## anatase titanium(IV) oxide (I4₁/amd), Y on the Ti site adjacent to interstitial H, charge 0, C1 but nearly Cs symmetry
PBEsol at r²SCAN's lattice results
bond length H-O (at the defect): 0.986 Å
distance H···O (to the nearest acceptor that the defect's H faces): 2.042 Å

## HfO₂ (polar orthorhombic, No. 29) doped with Ca and Ta on 6.25% and 12.5% of the cation sites respectively, stress-free, one quasi-random Hf26Ta4Ca2O64 cell
r²SCAN+rVV10 results
remark: the atoms moved further after the cell was relaxed, which leaves some stress
volume per cation site: 33.20 Å³
mean polar displacement of the anions from their fluorite sites: 0.282 Å

## gas-phase dissociative electron attachment e⁻ + La(vinyl)3 → La(vinyl)2 + C2H3⁻
r²SCAN-D4//ωB97X-D3(BJ) results
remark: not checked against measurements
thermochemical threshold energy at 0 K: 2.61 eV

## H loss from adsorbed Si₃H₈ to give SiH₃SiHSiH₃* and H* on the Co/Si termination of CoSi(100) after preadsorption of 8.5 Cl atoms nm⁻², 1.17 nm² cell
optB88-vdW//rev-vdW-DF2 results
remark: the same calculation in rev-vdW-DF2 missed its lab check on clean surfaces' barriers; the surface itself rearranges; it may split as it lands; the layer rearranges into a higher form than its reference, and a lower one may exist; the barrier may be too low, as DFT didn't follow the whole path
activation barrier from the adsorbed reactant: 1.76 eV

## reaction Ru(EtCp)(dmpd)* → Ru(EtCp)* + dmpd* on Ru(0001) precovered with 7.5 CO per nm², 1.59 nm² cell, dmpd: 2,4-dimethylpentadienyl
harmonic transition-state theory on RPBE//rev-vdW-DF2 results
remark: the barrier may be too high, as the path starts above the reactants' lowest state; any barrier to entering the layer is left out; DFT didn't follow the whole path; may be too fast, as any rise to the separated fragments isn't counted
log10 of the reaction probability per collision from the gas (300 °C, if the layer doesn't block it): -41.4

## gas-phase ion-pair formation e⁻ + Hf(iPr)Cl3 → Hf(iPr)Cl2⁺ (rearranged) + Cl⁻ + e⁻
CCSD(T)//ωB97X-D3(BJ) results
remark: not checked against measurements
thermochemical threshold energy at 0 K: 8.51 eV

## amorphous Ru₇₂B₂₈ with one Ru atom replaced by Bi, mean over sites
PBEsol on r²SCAN geometries results
remark: the same calculation in r2SCAN missed its lab check; a learned potential made the glass; other atoms move most in some hops; some hops end in hardly any well; some hops differ from the host atom's; only 1 site gave a value; sites were chosen for an easy hop of the host's atom
activation energy of the vacancy hop relative to Ru's own (barrier difference less binding): -2.18 eV

## alpha-aluminum(III) oxide (R3̄c), C on the O site adjacent to Cl on the O site, charge 0, spin 1/2, about C1 symmetry, nucleus: Cl with 4 Al at 2.15 to 2.28 Å, part of the defect, 2.62 Å from the atom with the most spin
DD-PBE0 on HSE06 geometries results
quadrupole coupling eQVzz/h of ³⁵Cl: 13.1 MHz
net spin on the atom (in its Voronoi cell): 0.056 electrons

## the reaction AlH(N(CH3)2)2* → Al(N(CH3)2)2* + H* on Al-terminated D023-ZrAl3(110)
harmonic transition-state theory on RPBE//rev-vdW-DF2 results
log10 of the forward rate constant in s⁻¹ (200 °C): 10.4
log10 of the forward rate constant in s⁻¹ (300 °C): 11.0
log10 of the forward rate constant in s⁻¹ (400 °C): 11.4
log10 of the backward rate constant in s⁻¹ (300 °C, per site at unit coverages): 11.3
log10 of the reaction probability per collision from the gas (300 °C): 0.0

## clean aluminum (111) surface, ordered monolayer of the phosphonic acid C11H25O4P (R-PO(OH)2 → RPO3H* + ½ H2, R = 11-hydroxyundecyl), 4.15 molecules per nm², 2 per cell
rev-vdW-DF2 results
remark: this kind of calculation missed its lab check; such tilts were far too large
mean tilt of the tails from the surface normal: 42 degrees

## gaseous BH2(NiPr2), name: (diisopropylamino)borane
G0W0@ωB97X-D3(BJ)//ωB97X-D3(BJ) results
binding energy of occupied level 13 (counted from the highest, with levels of like energy grouped): 17.0 eV
binding energy of occupied level 14 (counted from the highest, with levels of like energy grouped): 19.2 eV

## SiO2 on Si0.75Ge0.25(001) strained to Si, Ge atom (bonded to 3 Si at 2.39 to 2.47 Å; 2.1 Å from the defect's centre; 7.4 Å into the Si0.75Ge0.25 from the interface) at a Ge vacancy (charge -1; spin moment 1 μB; 6.3 Å into the Si0.75Ge0.25 from the interface) in a stack
r²SCAN ΔSCF on HSE06 geometries results
remark: atoms' shifts narrowly missed their lab check; one small model of the interface; the alloy is an ordered stand-in; the mean of any spin-split line
core-level Ge 2p binding-energy shift (relative to the mean line inside the Si0.75Ge0.25 without the defect): -0.85 eV

## (1̄11) face of monoclinic-phase HfO₂ hydroxylated to 2.3 terminal and 2.3 bridging OH nm⁻² with 2.3 coadsorbed H₂O nm⁻², N atom (bonded to 2 C and Hf; N-C 1.44 to 1.46 Å, N-Hf 2.04 Å) of intact adsorbed Hf(NMe2)4, coverage 0.76 per nm²
PBEsol ΔSCF on r²SCAN+rVV10 geometries results
remark: not checked against measurements; at best metastable, as a reacted form is lower; a bond of the surface opens
core-level N 1s binding-energy shift (relative to N bonded to 2 C and Hf in gaseous Hf(NMe2)4): -0.60 eV

## protonolysis reaction Ta(CH₃)₂(OH)Cl₂(g) + H₂O(g) → Ta(CH₃)(OH)₂Cl₂(g) + CH₄(g)
ωB97M-V//ωB97X-D3(BJ) results
remark: this method missed its lab check on activation energies
activation enthalpy at 298 K (from separated reactants, singlet path): 28.1 kJ/mol

## iridium monosilicide (IrSi) (Pnma), Ta on the Ir site
r2SCAN results
Bader charge of Ta: 1.43 e
magnetic moment of Ta: 0 μB
relaxation volume: 5.3 Å³
shortest Ta-Si distance: 2.57 Å
shortest Ta-Ir distance: 2.70 Å

## zinc-blende SiGe, Pd on the Si site, an ordered alloy, charge +1, spin 1/2, about C3v symmetry, nucleus: Pd with 4 Ge at 2.43 to 2.45 Å, part of the defect, 2.43 Å from the atom with the most spin
r²SCAN on HSE06 geometries results
remark: sensitive to the k-mesh
net spin on the atom (in its Voronoi cell): 0.193 electrons